orthorhombic Ho-Rh-Bi compound HoRhBi [Pnma] by DFT (PBE) → mean atomic volume 22.6 A^3/atom
cubic strontium copper manganese oxide Sr4Cu3MnO9 [Pm-3n] by DFT (r2SCAN) → calculated E_gap 0.11 eV
tetragonal Sc-Hf-Cu compound Sc3Hf8Cu8 [I4/mmm] by DFT (r2SCAN) → mass density 10.24 g/cm3, energy above the lowest-energy combination of other phases 23 meV atom⁻¹, cohesive energy of the solid 5.12 eV atom⁻¹, DOS at the Fermi level 0.82 per eV per atom
cubic CsBeAsO4 [F-43m] by DD-r2SCANH with spin-orbit coupling → calculated E_gap 8.48 eV
orthorhombic potassium barium gadolinium selenide KBa2GdSe4 [Cmcm] by r2SCAN+rVV10 → largest atom-resolved magnetic moment 7.00 μ_B, net magnetization 0.00 T, energy of the lowest non-ferromagnetic order relative to the ferromagnetic state -2 meV per magnetic atom
tetragonal cerium osmium silicide CeOs2Si2 [I4/mmm] by DFT (r2SCAN) → largest atom-resolved magnetic moment 0.80 μ_B, net magnetization 0.13 T, absolute value of the spin polarization at E_F 41 %, energy of the lowest non-ferromagnetic order relative to the ferromagnetic state 18 meV per magnetic atom
cubic Nb-Al-Sn compound Nb6AlSn [Pm-3] by DFT (r2SCAN) → mass density 8.10 g/cm3, energy above the lowest-energy combination of other phases 23 meV atom⁻¹, cohesive energy of the solid 5.90 eV atom⁻¹, DOS at the Fermi level 1.30 per eV per atom
B-type Sc2O3 [C2/m] by DFT (PBE) → formation energy -3.47 eV atom⁻¹ [measured: Sc2O3 (C-type (bcc), Ia-3): formation enthalpy = -1909 kJ/mol (298.15 K)]
α-MnBi by DFT (PBE) → anisotropy field B_a from DFT-PBE -6.2 T, magnetic hardness factor in GGA-PBE 0.00, PBE-calculated bound on the magnetic energy product BH 0 kJ/m³, magnetic polarisation J (μ_0M) from DFT-PBE 0.87 T
monoclinic thallium mercury bromide TlHg5Br11 [C2/m] by r2SCAN+rVV10 → mass density 6.56 g/cm3, energy above the lowest-energy combination of other phases 7 meV atom⁻¹, cohesive energy of the solid 1.90 eV atom⁻¹
tetragonal iron cobalt nickel silicide Fe2Co3NiSi2 [P-4m2] by DFT (r2SCAN) → net magnetization 1.36 μ_B/atom
orthorhombic yttrium platinum germanide YPtGe [Imm2] by DFT (r2SCAN) → mass density 10.12 g/cm3, energy above the lowest-energy combination of other phases 24 meV atom⁻¹, cohesive energy of the solid 5.77 eV atom⁻¹, DOS at the Fermi level 0.61 per eV per atom
trigonal silver lead iodide AgPbI3 [P-31m] by r2SCAN+rVV10 → calculated E_gap 2.56 eV
L12 NiPt3 [Pm-3m], double counting: fixed, kelvin: 600 by PBEsol+DMFT at 600 K with a fixed double counting, paramagnetic → paramagnetic DMFT band gap 0.0 eV, DMFT mass enhancement 1/Z 1.7, γ per formula unit (DMFT) 28.3 mJ/(mol K²), max. long-lived local moment m_z (DMFT, PM phase) 0.5 μ_B, maximum DMFT instantaneous local moment √⟨m_z²⟩ 1.08 μ_B
Sr2MnGe2O7 melilite by DFT (r2SCAN) → mean atomic volume 15.2 A^3/atom
rhombohedral HBO [R-3c] by DFT (PBE) → net magnetization 0.00 μ_B/atom